Calculated properties

Compound & Symmetry & System & Method & Result \\
\hline
HfGe2SiO8 & #35 & - & GGA-PBEsol & volume 9.8 Å³/atom \\
SnS2 & - & sheet, -0.8% uniaxial strain along a shortest lattice vector & HSE06@PBE & electron affinity 5.02 eV \\